## Ti2Mo2C3 (C2/m), +1.5% biaxial strain in the (001) plane
LDA results
N(E) within ~0.2 eV of EF: 0.407 states/eV per atom

## CuAu2Si (P4/mmm)
rev-vdW-DF2 results
N(E) within ~0.2 eV of EF: 0.295 states/eV per atom
average Fermi velocity: 9.235 10⁵ m/s

## RhIrMoV (Pmmm)
HSE06 results
N(E) within ~0.2 eV of EF: 0.656 states/eV per atom
average Fermi velocity: 6.107 10⁵ m/s
G_Hill: 152.0 GPa
Young's modulus (Voigt–Reuss–Hill average): 391.8 GPa
νH: 0.288
polycrystalline longitudinal elastic wave velocity vl: 6.215 km s⁻¹

## Ir3Ti2Mg (P4/mmm)
HSE06 results
N(E) within ~0.2 eV of EF: 0.366 states/eV per atom
G_Hill: 102.7 GPa
Young's modulus (Voigt–Reuss–Hill average): 259.0 GPa
stiffness matrix element C11: 387.6 GPa
stiffness matrix element C12: 63.69 GPa
stiffness matrix element C13: 122.3 GPa

## Sn2Pt5 (P4/mmm)
LDA results
N(E) within ~0.2 eV of EF: 0.202 states/eV per atom

## Pt3SrP (I4mm), in the unit cell of CaPt3P
HSE06 results
N(E) within ~0.2 eV of EF: 0.534 states/eV per atom

## Al3Rh2Nb (P4/mmm), +2% (001) biaxial strain, out-of-plane dimension fixed
OFR2 results
N(E) within ~0.2 eV of EF: 0.404 states/eV per atom
strain energy per atom: 13.83 meV/atom
mean in-plane stress σ∥ (positive = tensile): 7.909 GPa

## AlCu2 (Fm-3m)
optB88-vdW results
N(E) within ~0.2 eV of EF: 0.392 states/eV per atom
average Fermi velocity: 10.98 10⁵ m/s

## Ag2Y3La (P4/mmm)
WC results
N(E) within ~0.2 eV of EF: 1.190 states/eV per atom

## Hg3K6O (C2/m)
LDA results
N(E) within ~0.2 eV of EF: 0.546 states/eV per atom

## NiMg2N2 (C2/m), (001)-plane biaxial strain: -1.5%
r²SCAN results
N(E) within ~0.2 eV of EF: 0.140 states/eV per atom
strain energy per atom: 4.432 meV/atom
mean in-plane stress σ∥ (positive = tensile): -4.016 GPa

## Ti6PtAu (Pm-3)
LDA+SOC results
N(E) within ~0.2 eV of EF: 1.175 states/eV per atom

## Au4CuGa (Cmmm)
SCAN results
N(E) within ~0.2 eV of EF: 0.315 states/eV per atom

## Sr2CuAl (R3m)
PBEsol results
N(E) within ~0.2 eV of EF: 0.972 states/eV per atom
G_Hill: 6.14 GPa
Young's modulus (Voigt–Reuss–Hill average): 16.75 GPa
stiffness matrix element C11: 35.22 GPa
stiffness matrix element C12: 21.12 GPa
stiffness matrix element C13: 14.36 GPa

## NbMoSi (P-62m)
LDA (VWN) results
N(E) within ~0.2 eV of EF: 0.400 states/eV per atom

## HgHfPd (P4/nmm)
PBEsol+SOC results
N(E) within ~0.2 eV of EF: 0.524 states/eV per atom

## HfNb3C2N2 (P3m1)
HSE06 results
N(E) within ~0.2 eV of EF: 0.289 states/eV per atom

## ZrHf2CN2 (I4mm)
MS2 results
N(E) within ~0.2 eV of EF: 0.238 states/eV per atom

## Cu2GeS3 (Imm2)
TM results
N(E) within ~0.2 eV of EF: 0.075 states/eV per atom

## Sn3NiBa (I4mm), (001)-plane biaxial strain: +2%
SG4 results
N(E) within ~0.2 eV of EF: 0.400 states/eV per atom
strain energy per atom: 7.266 meV/atom
mean in-plane stress σ∥ (positive = tensile): 2.186 GPa

## TiMo2Te6 (C2/m), in the unit cell of Zr2TiTe6
revTPSS results
N(E) within ~0.2 eV of EF: 0.630 states/eV per atom

## CuCo (Pm-3m)
r2SCAN+rVV10 results
N(E) within ~0.2 eV of EF: 0.843 states/eV per atom
average Fermi velocity: 3.841 10⁵ m/s
spin polarization near the Fermi level: -65.42 %
max. atomic spin moment ms: 1.840 μ_B

## AlIn2Sc (I-4m2)
LDA results
N(E) within ~0.2 eV of EF: 0.571 states/eV per atom
average Fermi velocity: 6.249 10⁵ m/s

## IrPd5Mo2 (Amm2)
AM05 results
N(E) within ~0.2 eV of EF: 0.776 states/eV per atom